Relaxed structures from a DFT study of Ti at the coincidence interface of Rh(111) with two sheets of graphene

They can include metastable forms and reference structures, such as a clean host or a free molecule. Learned potentials proposed many of the starting structures, and made any amorphous part.

A periodic cell (C64Rh90Ti), relaxed in r2SCAN+rVV10 with the first 45 atoms held:
155
Lattice="9.3746 2.3196 0 -6.6962 6.9589 0 0 0 22.1977" pbc="T T T"
C -3.356 3.497 15.655
C 5.347 3.485 15.655
C 4 3.873 15.656
C 6.356 4.457 15.656
C 3.663 5.233 15.655
C 4.673 6.205 15.656
C 5.68 2.144 15.91
C 3.005 2.914 15.913
C 7.684 4.075 15.913
C -2.361 4.456 15.91
C 2.336 5.615 15.91
C 4.34 7.546 15.913
C 4.676 1.186 16.094
C 3.344 1.572 16.113
C 7.012 1.767 16.105
C -0.698 2.72 16.113
C 8.012 2.727 16.094
C 1.674 3.304 16.094
C -1.03 4.066 16.094
C 1.343 4.65 16.105
C -2.7 5.798 16.105
C -4.032 6.185 16.094
C 2.008 6.963 16.094
C 3.008 7.923 16.113
C 2.346 0.584 16.37
C 0.992 0.979 16.419
C 0.657 2.349 16.37
C 9.347 2.323 16.37
C -0.012 5.023 16.354
C -0.347 6.391 16.391
C -1.7 6.785 16.354
C 0.67 7.366 16.354
Rh 0.968 2.531 18.628
Rh 9.034 2.502 18.628
Rh -0.329 4.842 18.623
Rh -4.348 7.182 18.628
Rh -1.699 7.15 18.623
Rh 0.985 7.182 18.623
Rh -1.703 2.513 18.7
Rh 3.668 2.546 18.7
Rh 6.334 2.536 18.697
Rh -3.027 4.827 18.697
Rh 5.01 4.845 18.724
Rh 2.348 4.853 18.697
Rh 3.69 7.157 18.7
Rh 0.995 0.977 0.813
Rh 3.678 0.978 0.802
Rh -3.029 3.3 0.803
Rh -0.348 3.306 0.803
Rh 2.333 3.3 0.808
Rh 5.01 3.299 0.806
Rh 7.686 3.303 0.812
Rh -4.364 5.615 0.806
Rh -1.687 5.618 0.803
Rh 0.991 5.616 0.797
Rh 3.671 5.614 0.805
Rh -0.348 7.938 0.797
Rh 2.324 7.93 0.81
Rh -1.685 2.511 2.99
Rh 0.989 2.528 3.006
Rh 3.666 2.523 3.005
Rh 6.348 2.519 3
Rh 9.029 2.525 3.008
Rh -3.022 4.85 3.001
Rh -0.351 4.846 3
Rh 2.325 4.846 3
Rh 5.011 4.845 2.998
Rh -4.378 7.172 2.991
Rh -1.689 7.164 3.001
Rh 1.003 7.17 2.986
Rh 3.676 7.166 3.005
Rh 5.009 1.743 5.199
Rh -0.345 1.754 5.203
Rh 2.331 1.754 5.206
Rh -1.688 4.081 5.199
Rh 0.981 4.08 5.198
Rh 3.67 4.074 5.205
Rh 6.347 4.074 5.205
Rh -5.706 6.387 5.203
Rh -3.018 6.389 5.199
Rh -0.354 6.388 5.2
Rh 2.33 6.392 5.205
Rh 5.019 6.397 5.199
Rh 0.988 8.715 5.201
Rh 1.006 0.961 7.359
Rh 3.685 0.965 7.365
Rh -3.022 3.32 7.37
Rh -0.365 3.314 7.362
Rh 2.315 3.318 7.363
Rh 5 3.277 7.367
Rh 7.696 3.323 7.363
Rh -4.345 5.627 7.366
Rh 0.971 5.611 7.369
Rh 3.697 5.622 7.367
Rh -0.353 7.918 7.365
Rh 2.307 7.935 7.361
Ti -1.689 5.619 7.451
Rh -1.684 2.54 9.523
Rh 0.991 2.515 9.502
Rh 3.659 2.532 9.515
Rh 6.361 2.531 9.504
Rh 9.031 2.52 9.499
Rh -0.362 4.849 9.524
Rh 2.335 4.842 9.512
Rh 5.007 4.832 9.53
Rh -3.025 4.856 9.525
Rh -4.355 7.163 9.519
Rh -1.684 7.159 9.521
Rh 0.979 7.152 9.513
Rh 3.655 7.163 9.508
C -3.282 3.516 12.543
C 5.421 3.509 12.533
C 5.086 4.867 12.463
C 3.743 5.256 12.521
C -1.61 1.773 12.632
C 4.416 2.543 12.601
C 3.075 2.932 12.599
C -1.943 3.128 12.618
C 6.759 3.123 12.622
C 2.738 4.289 12.584
C -3.617 4.868 12.62
C -4.959 5.255 12.626
C 3.408 6.609 12.604
C 0.062 0.034 12.72
C 2.408 0.613 12.71
C 4.751 1.193 12.74
C -0.273 1.387 12.704
C 2.073 1.967 12.685
C 0.733 2.354 12.7
C 0.399 3.708 12.735
C -0.941 4.094 12.738
C 1.403 4.675 12.717
C -5.294 6.606 12.704
C 2.072 6.994 12.735
C 7.092 1.774 12.75
C -1.276 5.445 12.806
C -2.614 5.831 12.751
C 1.068 6.027 12.791
C -2.949 7.185 12.754
C -0.607 7.766 12.808
C 1.736 8.346 12.759
C -0.271 6.413 12.856
Rh -0.337 1.748 20.846
Rh 2.323 1.746 20.843
Rh 5.01 1.738 20.833
Rh -1.675 4.08 20.834
Rh 0.986 4.06 20.823
Rh 3.661 4.064 20.842
Rh 6.362 4.066 20.842
Rh -5.71 6.4 20.846
Rh -3.035 6.402 20.825
Rh -0.348 6.393 20.824
Rh 2.319 6.399 20.833
Rh 5.008 6.404 20.842
Rh 1.006 8.716 20.827

A periodic cell (C64Rh90Ti), relaxed in r2SCAN+rVV10 with the first 45 atoms held:
155
Lattice="9.3746 2.3196 0 -6.6962 6.9589 0 0 0 22.1977" pbc="T T T"
C -3.356 3.497 15.655
C 5.347 3.485 15.655
C 4 3.873 15.656
C 6.356 4.457 15.656
C 3.663 5.233 15.655
C 4.673 6.205 15.656
C 5.68 2.144 15.91
C 3.005 2.914 15.913
C 7.684 4.075 15.913
C -2.361 4.456 15.91
C 2.336 5.615 15.91
C 4.34 7.546 15.913
C 4.676 1.186 16.094
C 3.344 1.572 16.113
C 7.012 1.767 16.105
C -0.698 2.72 16.113
C 8.012 2.727 16.094
C 1.674 3.304 16.094
C -1.03 4.066 16.094
C 1.343 4.65 16.105
C -2.7 5.798 16.105
C -4.032 6.185 16.094
C 2.008 6.963 16.094
C 3.008 7.923 16.113
C 2.346 0.584 16.37
C 0.992 0.979 16.419
C 0.657 2.349 16.37
C 9.347 2.323 16.37
C -0.012 5.023 16.354
C -0.347 6.391 16.391
C -1.7 6.785 16.354
C 0.67 7.366 16.354
Rh 0.968 2.531 18.628
Rh 9.034 2.502 18.628
Rh -0.329 4.842 18.623
Rh -4.348 7.182 18.628
Rh -1.699 7.15 18.623
Rh 0.985 7.182 18.623
Rh -1.703 2.513 18.7
Rh 3.668 2.546 18.7
Rh 6.334 2.536 18.697
Rh -3.027 4.827 18.697
Rh 5.01 4.845 18.724
Rh 2.348 4.853 18.697
Rh 3.69 7.157 18.7
Rh 0.991 0.979 0.807
Rh 3.675 0.979 0.803
Rh -3.029 3.299 0.807
Rh -0.353 3.303 0.803
Rh 2.331 3.298 0.807
Rh 5.011 3.299 0.806
Rh 7.687 3.298 0.807
Rh -4.367 5.616 0.807
Rh -1.69 5.62 0.805
Rh 0.989 5.614 0.805
Rh 3.669 5.614 0.806
Rh -0.345 7.937 0.805
Rh 2.329 7.931 0.803
Rh -1.688 2.521 3.002
Rh 0.989 2.522 3.003
Rh 3.664 2.526 3.002
Rh 6.35 2.525 2.999
Rh 9.028 2.526 3.003
Rh -3.03 4.847 2.999
Rh -0.351 4.842 2.996
Rh 2.328 4.842 2.999
Rh 5.008 4.845 3.005
Rh -4.37 7.167 3.002
Rh -1.69 7.167 2.996
Rh 0.993 7.164 2.996
Rh 3.671 7.167 3.002
Rh 5.007 1.737 5.171
Rh -0.354 1.756 5.202
Rh 2.333 1.754 5.202
Rh -1.677 4.08 5.172
Rh 0.998 4.074 5.199
Rh 3.672 4.073 5.205
Rh 6.343 4.075 5.205
Rh -5.708 6.387 5.202
Rh -3.032 6.383 5.199
Rh -0.351 6.392 5.198
Rh 2.314 6.399 5.171
Rh 5.005 6.387 5.205
Rh 0.983 8.718 5.199
Rh 0.989 0.979 7.364
Rh 3.675 0.98 7.357
Rh -3.047 3.289 7.41
Rh -0.355 3.305 7.356
Rh 2.336 3.301 7.371
Rh 5.007 3.319 7.409
Rh 7.679 3.304 7.372
Rh -4.37 5.61 7.372
Rh -1.692 5.618 7.361
Rh 0.99 5.617 7.36
Rh 3.684 5.607 7.408
Rh -0.351 7.94 7.361
Rh 2.325 7.931 7.357
Rh -1.688 2.504 9.528
Rh 1.003 2.521 9.521
Rh 3.648 2.532 9.528
Rh 6.359 2.52 9.524
Rh 9.018 2.538 9.521
Rh -0.385 4.84 9.513
Rh 2.315 4.834 9.523
Ti 5.006 4.843 9.533
Rh -3.033 4.858 9.524
Rh 1.006 7.134 9.513
Rh -4.379 7.15 9.521
Rh -1.677 7.194 9.513
Rh 3.681 7.171 9.529
C -3.353 3.497 12.527
C 5.348 3.488 12.529
C 5.012 4.847 12.464
C 3.668 5.236 12.528
C -1.682 1.753 12.628
C 4.342 2.523 12.613
C 3.002 2.913 12.629
C -2.014 3.108 12.611
C 6.687 3.103 12.611
C 2.665 4.268 12.612
C -3.689 4.849 12.609
C -5.032 5.235 12.625
C 3.335 6.59 12.609
C -0.011 0.014 12.723
C 2.335 0.593 12.724
C 4.678 1.173 12.745
C -0.345 1.368 12.712
C 7.019 1.754 12.745
C 2 1.947 12.713
C 0.66 2.335 12.725
C -1.013 4.074 12.744
C 1.33 4.655 12.745
C -2.687 5.812 12.744
C -5.367 6.586 12.71
C 1.999 6.974 12.742
C 0.326 3.688 12.76
C -1.348 5.426 12.804
C 0.996 6.007 12.804
C -3.022 7.165 12.759
C -0.68 7.746 12.805
C 1.663 8.326 12.758
C -0.344 6.393 12.858
Rh 2.324 1.746 20.842
Rh 5.012 1.738 20.832
Rh -0.339 1.75 20.843
Rh -1.677 4.082 20.832
Rh 0.986 4.061 20.825
Rh 3.661 4.064 20.843
Rh 6.36 4.067 20.844
Rh -5.708 6.401 20.843
Rh -3.034 6.402 20.826
Rh -0.349 6.392 20.828
Rh 2.316 6.396 20.832
Rh 5.007 6.403 20.844
Rh 1.004 8.712 20.826

A periodic cell (C64Rh90Ti), relaxed in r2SCAN+rVV10 with the first 45 atoms held:
155
Lattice="9.3746 2.3196 0 -6.6962 6.9589 0 0 0 22.1977" pbc="T T T"
C -3.356 3.497 15.655
C 5.347 3.485 15.655
C 4 3.873 15.656
C 6.356 4.457 15.656
C 3.663 5.233 15.655
C 4.673 6.205 15.656
C 5.68 2.144 15.91
C 3.005 2.914 15.913
C 7.684 4.075 15.913
C -2.361 4.456 15.91
C 2.336 5.615 15.91
C 4.34 7.546 15.913
C 4.676 1.186 16.094
C 3.344 1.572 16.113
C 7.012 1.767 16.105
C -0.698 2.72 16.113
C 8.012 2.727 16.094
C 1.674 3.304 16.094
C -1.03 4.066 16.094
C 1.343 4.65 16.105
C -2.7 5.798 16.105
C -4.032 6.185 16.094
C 2.008 6.963 16.094
C 3.008 7.923 16.113
C 2.346 0.584 16.37
C 0.992 0.979 16.419
C 0.657 2.349 16.37
C 9.347 2.323 16.37
C -0.012 5.023 16.354
C -0.347 6.391 16.391
C -1.7 6.785 16.354
C 0.67 7.366 16.354
Rh 0.968 2.531 18.628
Rh 9.034 2.502 18.628
Rh -0.329 4.842 18.623
Rh -4.348 7.182 18.628
Rh -1.699 7.15 18.623
Rh 0.985 7.182 18.623
Rh -1.703 2.513 18.7
Rh 3.668 2.546 18.7
Rh 6.334 2.536 18.697
Rh -3.027 4.827 18.697
Rh 5.01 4.845 18.724
Rh 2.348 4.853 18.697
Rh 3.69 7.157 18.7
Rh 0.994 0.978 0.812
Rh 3.677 0.976 0.802
Rh -3.029 3.298 0.804
Rh -0.35 3.304 0.805
Rh 2.332 3.3 0.805
Rh 5.01 3.299 0.803
Rh 7.685 3.3 0.805
Rh -4.367 5.612 0.812
Rh -1.688 5.618 0.8
Rh 0.99 5.617 0.8
Rh 3.667 5.614 0.802
Rh -0.349 7.937 0.798
Rh 2.325 7.935 0.809
Rh -1.689 2.524 3.001
Rh 0.989 2.527 3.003
Rh 3.666 2.527 3
Rh 6.348 2.523 2.995
Rh 9.026 2.525 3
Rh -3.024 4.847 2.998
Rh -0.351 4.843 3.004
Rh 2.325 4.842 2.997
Rh 5.008 4.844 2.994
Rh -4.368 7.168 3
Rh -1.688 7.167 2.997
Rh 0.988 7.163 2.997
Rh 3.67 7.166 2.999
Rh -0.352 1.736 5.17
Rh 2.324 1.762 5.199
Rh 5.004 1.751 5.199
Rh -1.687 4.072 5.203
Rh 0.987 4.077 5.201
Rh 3.666 4.078 5.2
Rh 6.348 4.072 5.2
Rh -5.707 6.391 5.197
Rh -3.043 6.4 5.167
Rh -0.353 6.389 5.202
Rh 2.343 6.4 5.169
Rh 5.016 6.391 5.198
Rh 0.983 8.703 5.197
Rh 0.988 0.979 7.353
Rh 3.663 0.972 7.354
Rh -3.025 3.301 7.375
Rh -0.35 3.316 7.4
Rh 2.323 3.301 7.372
Rh 5.006 3.301 7.372
Rh 7.692 3.3 7.357
Rh -4.37 5.618 7.356
Rh -1.676 5.608 7.401
Rh 0.974 5.607 7.402
Rh 3.665 5.624 7.36
Rh -0.351 7.932 7.37
Rh 2.327 7.938 7.355
Rh -1.706 2.538 9.527
Rh 0.986 2.517 9.518
Rh 3.656 2.537 9.527
Rh 6.347 2.502 9.521
Rh 9.039 2.546 9.512
Ti -0.356 4.846 9.497
Rh 2.32 4.815 9.524
Rh 5.026 4.846 9.542
Rh -3.036 4.851 9.521
Rh -4.351 7.145 9.512
Rh -1.671 7.176 9.515
Rh 0.987 7.162 9.514
Rh 3.633 7.16 9.518
C -3.326 3.514 12.546
C 5.041 4.865 12.479
C 3.699 5.254 12.546
C -1.654 1.772 12.634
C 4.372 2.542 12.624
C 3.032 2.931 12.627
C -1.988 3.126 12.616
C 6.714 3.122 12.63
C 5.376 3.508 12.551
C 2.696 4.287 12.616
C -3.661 4.867 12.621
C -5.003 5.254 12.635
C 3.365 6.607 12.622
C 0.018 0.033 12.726
C 2.363 0.612 12.723
C -0.317 1.386 12.71
C 2.029 1.966 12.705
C 0.689 2.352 12.714
C 0.355 3.707 12.749
C -0.985 4.093 12.739
C 1.36 4.675 12.743
C -2.659 5.831 12.75
C -5.338 6.604 12.711
C 4.706 1.192 12.755
C 7.048 1.773 12.76
C -1.32 5.445 12.806
C 1.025 6.026 12.812
C 2.028 6.993 12.753
C -2.994 7.184 12.764
C -0.652 7.766 12.82
C 1.692 8.345 12.768
C -0.315 6.413 12.867
Rh -0.339 1.75 20.841
Rh 2.323 1.746 20.843
Rh 5.01 1.739 20.832
Rh -1.676 4.081 20.834
Rh 0.985 4.06 20.824
Rh 3.66 4.064 20.841
Rh 6.36 4.067 20.841
Rh -5.708 6.401 20.847
Rh -3.036 6.401 20.823
Rh -0.349 6.392 20.825
Rh 2.317 6.398 20.831
Rh 5.006 6.405 20.843
Rh 1.006 8.712 20.825

A slab (C64Rh90Ti), relaxed in r2SCAN+rVV10 with the first 45 atoms held:
155
Lattice="9.3746 2.3196 0 -6.6962 6.9589 0 0 0 32.23" pbc="T T F"
C -3.356 3.497 9.67
C 5.347 3.485 9.67
C 4 3.873 9.671
C 6.356 4.457 9.671
C 3.663 5.233 9.67
C 4.673 6.205 9.671
C 5.68 2.144 9.925
C 3.005 2.914 9.928
C 7.684 4.075 9.928
C -2.361 4.456 9.925
C 2.336 5.615 9.925
C 4.34 7.546 9.928
C 4.676 1.186 10.109
C 3.344 1.572 10.128
C 7.012 1.767 10.12
C -0.698 2.72 10.128
C 8.012 2.727 10.109
C 1.674 3.304 10.109
C -1.03 4.066 10.109
C 1.343 4.65 10.12
C -2.7 5.798 10.12
C -4.032 6.185 10.109
C 2.008 6.963 10.109
C 3.008 7.923 10.128
C 2.346 0.584 10.385
C 0.992 0.979 10.434
C 0.657 2.349 10.385
C 9.347 2.323 10.385
C -0.012 5.023 10.369
C -0.347 6.391 10.406
C -1.7 6.785 10.369
C 0.67 7.366 10.369
Rh 0.968 2.531 12.643
Rh 9.034 2.502 12.643
Rh -0.329 4.842 12.638
Rh -4.348 7.182 12.643
Rh -1.699 7.15 12.638
Rh 0.985 7.182 12.638
Rh -1.703 2.513 12.715
Rh 3.668 2.546 12.715
Rh 6.334 2.536 12.712
Rh -3.027 4.827 12.712
Rh 5.01 4.845 12.739
Rh 2.348 4.853 12.712
Rh 3.69 7.157 12.715
C 5.309 3.486 6.538
C 4.974 4.84 6.505
C 3.634 5.227 6.537
C 5.979 5.807 6.537
C 4.304 2.52 6.589
C 2.965 2.907 6.609
C -2.057 3.1 6.591
C 6.648 3.1 6.592
C 7.653 4.067 6.612
C 2.63 4.26 6.59
C -3.731 4.84 6.589
C 3.3 6.58 6.589
C 4.305 7.546 6.608
C 2.296 0.587 6.684
C 4.639 1.168 6.66
C -0.384 1.361 6.678
C 6.983 1.748 6.662
C 1.961 1.941 6.675
C 0.622 2.327 6.687
C 9.327 2.327 6.687
C 0.287 3.68 6.681
C -1.053 4.066 6.661
C 1.292 4.646 6.661
C -1.388 5.42 6.685
C -2.727 5.806 6.659
C 0.957 6 6.686
C -0.383 6.386 6.713
C -5.405 6.579 6.675
C 1.962 6.966 6.661
C -3.061 7.16 6.678
C -0.718 7.74 6.686
C 1.626 8.32 6.681
Rh 5.011 1.738 14.849
Rh -1.674 4.08 14.85
Rh 0.987 4.059 14.839
Rh -3.034 6.401 14.84
Rh -0.347 6.392 14.841
Rh 2.32 6.398 14.849
Rh 1.007 8.716 14.843
Rh -0.335 1.747 14.862
Rh 2.324 1.746 14.859
Rh 3.661 4.064 14.859
Rh 6.362 4.066 14.858
Rh -5.709 6.399 14.862
Rh 5.008 6.404 14.858
Rh 0.996 0.978 17.028
Rh 3.678 0.978 17.017
Rh -3.029 3.301 17.017
Rh -0.348 3.306 17.018
Rh 2.333 3.3 17.023
Rh 5.011 3.3 17.02
Rh 7.686 3.304 17.027
Rh -4.364 5.616 17.02
Rh -1.686 5.619 17.017
Rh 0.991 5.616 17.011
Rh 3.671 5.616 17.02
Rh -0.348 7.939 17.011
Rh 2.324 7.931 17.024
Rh -1.683 2.512 19.205
Rh 0.99 2.528 19.222
Rh 3.668 2.523 19.219
Rh 6.35 2.519 19.216
Rh 9.031 2.526 19.224
Rh -0.35 4.847 19.215
Rh 2.326 4.847 19.214
Rh 5.013 4.846 19.212
Rh -3.02 4.85 19.215
Rh -4.376 7.172 19.207
Rh -1.687 7.164 19.215
Rh 1.004 7.171 19.2
Rh 3.677 7.168 19.22
Rh 5.012 1.742 21.413
Rh -0.342 1.754 21.42
Rh 2.334 1.753 21.423
Rh -1.684 4.081 21.414
Rh 0.985 4.08 21.413
Rh 3.673 4.074 21.417
Rh 6.351 4.074 21.418
Rh -5.702 6.387 21.42
Rh -3.014 6.387 21.414
Rh -0.351 6.388 21.413
Rh 2.333 6.393 21.418
Rh 5.022 6.396 21.413
Rh 0.991 8.715 21.415
Rh 1.009 0.961 23.581
Rh 3.689 0.963 23.586
Rh -3.018 3.321 23.585
Rh -0.362 3.316 23.583
Rh 2.316 3.32 23.581
Rh 5.002 3.275 23.578
Rh 7.699 3.321 23.581
Rh -4.34 5.626 23.583
Rh 0.972 5.616 23.587
Rh 3.697 5.623 23.578
Rh -0.349 7.916 23.585
Rh 2.309 7.936 23.58
Ti -1.685 5.619 23.67
Rh -1.686 2.54 25.735
Rh 0.999 2.52 25.718
Rh 3.66 2.538 25.724
Rh 6.353 2.537 25.718
Rh 9.028 2.528 25.717
Rh 5.007 4.833 25.724
Rh -3.018 4.854 25.746
Rh -0.356 4.85 25.745
Rh 2.346 4.852 25.724
Rh -4.353 7.16 25.736
Rh -1.684 7.158 25.746
Rh 0.983 7.161 25.737
Rh 3.662 7.165 25.718

A slab (C64Rh91Ti), relaxed in r2SCAN+rVV10 with the first 45 atoms held:
156
Lattice="9.3746 2.3196 0 -6.6962 6.9589 0 0 0 32.23" pbc="T T F"
C -3.356 3.497 9.67
C 5.347 3.485 9.67
C 4 3.873 9.671
C 6.356 4.457 9.671
C 3.663 5.233 9.67
C 4.673 6.205 9.671
C 5.68 2.144 9.925
C 3.005 2.914 9.928
C 7.684 4.075 9.928
C -2.361 4.456 9.925
C 2.336 5.615 9.925
C 4.34 7.546 9.928
C 4.676 1.186 10.109
C 3.344 1.572 10.128
C 7.012 1.767 10.12
C -0.698 2.72 10.128
C 8.012 2.727 10.109
C 1.674 3.304 10.109
C -1.03 4.066 10.109
C 1.343 4.65 10.12
C -2.7 5.798 10.12
C -4.032 6.185 10.109
C 2.008 6.963 10.109
C 3.008 7.923 10.128
C 2.346 0.584 10.385
C 0.992 0.979 10.434
C 0.657 2.349 10.385
C 9.347 2.323 10.385
C -0.012 5.023 10.369
C -0.347 6.391 10.406
C -1.7 6.785 10.369
C 0.67 7.366 10.369
Rh 0.968 2.531 12.643
Rh 9.034 2.502 12.643
Rh -0.329 4.842 12.638
Rh -4.348 7.182 12.643
Rh -1.699 7.15 12.638
Rh 0.985 7.182 12.638
Rh -1.703 2.513 12.715
Rh 3.668 2.546 12.715
Rh 6.334 2.536 12.712
Rh -3.027 4.827 12.712
Rh 5.01 4.845 12.739
Rh 2.348 4.853 12.712
Rh 3.69 7.157 12.715
Ti 1.228 4.616 4.95
C 3.984 3.842 6.543
C 6.317 4.424 6.521
C 4.977 4.811 6.488
C 4.64 6.172 6.521
C 5.648 2.105 6.618
C 4.31 2.494 6.61
C -2.056 3.07 6.578
C 6.651 3.072 6.589
C 2.636 4.224 6.633
C -2.394 4.431 6.594
C -3.731 4.818 6.571
C 3.311 6.564 6.6
C -0.386 1.332 6.716
C 3.303 1.528 6.692
C 1.964 1.908 6.746
C -0.727 2.678 6.676
C 7.987 2.686 6.675
C 0.288 3.643 6.747
C -0.053 5.016 6.74
C -1.401 5.398 6.682
C 2.296 5.599 6.663
C -4.066 6.169 6.66
C -5.403 6.556 6.702
C -1.727 6.747 6.706
C -3.063 7.135 6.691
C 0.621 7.334 6.74
C -0.718 7.715 6.705
C 2.971 7.909 6.688
C 1.628 8.295 6.714
C 0.956 0.946 6.754
C 1.632 3.261 6.803
C 0.96 5.981 6.813
Rh 5.012 1.739 14.85
Rh -1.675 4.08 14.85
Rh 0.987 4.06 14.841
Rh -3.033 6.402 14.84
Rh -0.346 6.392 14.841
Rh 2.319 6.397 14.85
Rh 1.006 8.713 14.84
Rh -0.337 1.749 14.86
Rh 2.325 1.746 14.859
Rh 3.661 4.064 14.859
Rh 6.361 4.068 14.859
Rh -5.705 6.4 14.859
Rh 5.008 6.404 14.859
Rh 0.992 0.98 17.024
Rh 3.676 0.979 17.02
Rh -3.028 3.3 17.02
Rh -0.35 3.305 17.02
Rh 2.332 3.3 17.023
Rh 5.011 3.301 17.021
Rh 7.687 3.3 17.024
Rh -4.365 5.618 17.023
Rh -1.687 5.619 17.014
Rh 0.992 5.618 17.014
Rh 3.671 5.617 17.02
Rh -0.347 7.939 17.014
Rh 2.327 7.934 17.02
Rh -1.684 2.524 19.218
Rh 0.991 2.525 19.221
Rh 3.668 2.526 19.218
Rh 6.352 2.523 19.214
Rh 9.031 2.527 19.221
Rh -0.348 4.845 19.213
Rh 2.328 4.846 19.214
Rh 5.01 4.846 19.211
Rh -3.023 4.85 19.214
Rh -4.365 7.168 19.221
Rh -1.686 7.167 19.213
Rh 0.994 7.165 19.213
Rh 3.673 7.169 19.218
Rh -0.347 1.754 21.417
Rh 2.334 1.755 21.417
Rh 5.012 1.754 21.412
Rh -1.685 4.073 21.412
Rh 0.994 4.075 21.413
Rh 3.673 4.074 21.412
Rh 6.35 4.073 21.412
Rh -5.702 6.392 21.417
Rh -3.022 6.392 21.413
Rh -0.345 6.393 21.411
Rh 2.333 6.393 21.412
Rh 5.012 6.392 21.412
Rh 0.993 8.712 21.413
Rh 0.994 0.981 23.585
Rh 3.673 0.981 23.584
Rh -3.024 3.3 23.583
Rh -0.346 3.302 23.585
Rh 2.333 3.301 23.585
Rh 5.011 3.3 23.583
Rh 7.689 3.3 23.585
Rh -4.363 5.62 23.585
Rh -1.684 5.62 23.585
Rh 0.993 5.621 23.585
Rh 3.672 5.621 23.583
Rh -0.346 7.939 23.585
Rh 2.332 7.939 23.584
Rh -1.686 2.528 25.733
Rh 0.993 2.529 25.733
Rh 3.671 2.529 25.733
Rh 6.349 2.529 25.733
Rh 9.028 2.529 25.733
Rh -3.025 4.847 25.733
Rh -0.347 4.848 25.734
Rh 2.332 4.849 25.733
Rh 5.01 4.848 25.733
Rh -4.365 7.168 25.733
Rh -1.687 7.168 25.734
Rh 0.993 7.168 25.734
Rh 3.672 7.168 25.733

A slab (C64Rh91), relaxed in r2SCAN+rVV10 with the first 45 atoms held:
155
Lattice="9.3746 2.3196 0 -6.6962 6.9589 0 0 0 32.23" pbc="T T F"
C -3.356 3.497 9.67
C 5.347 3.485 9.67
C 4 3.873 9.671
C 6.356 4.457 9.671
C 3.663 5.233 9.67
C 4.673 6.205 9.671
C 5.68 2.144 9.925
C 3.005 2.914 9.928
C 7.684 4.075 9.928
C -2.361 4.456 9.925
C 2.336 5.615 9.925
C 4.34 7.546 9.928
C 4.676 1.186 10.109
C 3.344 1.572 10.128
C 7.012 1.767 10.12
C -0.698 2.72 10.128
C 8.012 2.727 10.109
C 1.674 3.304 10.109
C -1.03 4.066 10.109
C 1.343 4.65 10.12
C -2.7 5.798 10.12
C -4.032 6.185 10.109
C 2.008 6.963 10.109
C 3.008 7.923 10.128
C 2.346 0.584 10.385
C 0.992 0.979 10.434
C 0.657 2.349 10.385
C 9.347 2.323 10.385
C -0.012 5.023 10.369
C -0.347 6.391 10.406
C -1.7 6.785 10.369
C 0.67 7.366 10.369
Rh 0.968 2.531 12.643
Rh 9.034 2.502 12.643
Rh -0.329 4.842 12.638
Rh -4.348 7.182 12.643
Rh -1.699 7.15 12.638
Rh 0.985 7.182 12.638
Rh -1.703 2.513 12.715
Rh 3.668 2.546 12.715
Rh 6.334 2.536 12.712
Rh -3.027 4.827 12.712
Rh 5.01 4.845 12.739
Rh 2.348 4.853 12.712
Rh 3.69 7.157 12.715
C 3.915 3.805 6.537
C 6.259 4.385 6.524
C 4.919 4.772 6.497
C 4.585 6.126 6.522
C 5.589 2.066 6.606
C 4.25 2.452 6.59
C -0.773 2.646 6.641
C 7.932 2.646 6.649
C -2.111 3.032 6.567
C 6.594 3.032 6.582
C 2.576 4.192 6.588
C -2.446 4.386 6.582
C -3.785 4.772 6.566
C 2.241 5.545 6.603
C -4.12 6.124 6.64
C 3.246 6.512 6.58
C 2.911 7.864 6.648
C 0.902 0.906 6.699
C -0.438 1.292 6.67
C 3.246 1.486 6.655
C 1.907 1.873 6.678
C 1.572 3.226 6.654
C 0.232 3.612 6.664
C -0.103 4.965 6.667
C -1.442 5.351 6.651
C 0.903 5.931 6.665
C -5.459 6.511 6.669
C -1.777 6.705 6.668
C -3.116 7.091 6.665
C 0.567 7.285 6.676
C -0.772 7.672 6.667
C 1.572 8.251 6.671
Rh 5.012 1.739 14.85
Rh -1.675 4.08 14.85
Rh 0.987 4.06 14.84
Rh -3.033 6.403 14.84
Rh -0.346 6.392 14.841
Rh 2.319 6.397 14.85
Rh 1.006 8.713 14.84
Rh -0.337 1.749 14.86
Rh 2.325 1.747 14.859
Rh 3.661 4.064 14.859
Rh 6.361 4.068 14.859
Rh -5.705 6.401 14.859
Rh 5.008 6.404 14.859
Rh 0.992 0.98 17.024
Rh 3.676 0.979 17.02
Rh -3.028 3.3 17.02
Rh -0.35 3.305 17.02
Rh 2.332 3.3 17.023
Rh 5.011 3.301 17.02
Rh 7.687 3.3 17.023
Rh -4.365 5.618 17.023
Rh -1.687 5.619 17.014
Rh 0.992 5.618 17.014
Rh 3.671 5.617 17.02
Rh -0.347 7.939 17.014
Rh 2.327 7.934 17.02
Rh -1.684 2.524 19.218
Rh 0.992 2.525 19.22
Rh 3.668 2.526 19.218
Rh 6.352 2.523 19.214
Rh 9.031 2.527 19.22
Rh -0.347 4.845 19.213
Rh 2.328 4.846 19.213
Rh 5.01 4.846 19.211
Rh -3.023 4.85 19.213
Rh -4.365 7.168 19.221
Rh -1.686 7.167 19.213
Rh 0.994 7.165 19.213
Rh 3.673 7.169 19.218
Rh -0.346 1.754 21.417
Rh 2.334 1.755 21.417
Rh 5.012 1.754 21.412
Rh -1.685 4.074 21.412
Rh 0.994 4.075 21.412
Rh 3.673 4.074 21.412
Rh 6.35 4.074 21.412
Rh -5.702 6.392 21.417
Rh -3.022 6.392 21.412
Rh -0.345 6.393 21.411
Rh 2.334 6.393 21.412
Rh 5.012 6.392 21.412
Rh 0.993 8.712 21.412
Rh 0.994 0.981 23.584
Rh 3.673 0.981 23.584
Rh -3.024 3.301 23.582
Rh -0.345 3.302 23.584
Rh 2.333 3.302 23.585
Rh 5.011 3.301 23.583
Rh 7.689 3.3 23.585
Rh -4.362 5.62 23.585
Rh -1.684 5.62 23.585
Rh 0.993 5.621 23.585
Rh 3.672 5.621 23.582
Rh -0.346 7.939 23.585
Rh 2.332 7.94 23.584
Rh -1.686 2.529 25.733
Rh 0.993 2.529 25.733
Rh 3.671 2.529 25.733
Rh 6.349 2.529 25.733
Rh 9.028 2.529 25.733
Rh -3.025 4.848 25.733
Rh -0.347 4.848 25.734
Rh 2.332 4.849 25.733
Rh 5.01 4.848 25.732
Rh -4.365 7.168 25.733
Rh -1.687 7.168 25.734
Rh 0.993 7.168 25.734
Rh 3.672 7.168 25.733
